At the r2SCAN+rVV10 level, the reaction O-Sb(OEt)2* + H → O-Sb(OEt)(OCHMe)* + H2 (hydrogen abstraction by a radical; following O-H* + Sb(OEt)3 → O-Sb(OEt)2* + EtOH; the grafted Sb is bonded to one O of the surface) on OH-terminated α-cristobalite SiO2(101), 4.9 single SiOH/nm² (1.63 nm² supercell) (remark: not checked against measurements) shows an adsorption energy before reaction (negative if bound) of -0.07 eV, a reaction energy (from the separated reactants to the separated products) of -0.50 eV, a reaction energy (from the separated reactants to the adsorbed products, before desorption) of -0.56 eV and a desorption energy of the gaseous product of 0.06 eV.

According to rev-vdW-DF2//r2SCAN+rVV10, the etch step (*Ge)2GeI2 + I(g) → (*Ge)GeI3 + *Ge• (I• breaking the Ge-Ge back bond; once the site has reacted with 1 HI) on Ge(100)-(2×1):H with one H on each dimer atom (1.28 nm² supercell) (remark: not checked against measurements; without the halogen atom's spin-orbit coupling) has an adsorption energy before reaction (negative if bound) of -0.74 eV and a reaction energy (from the separated reactants to the product) of -1.02 eV.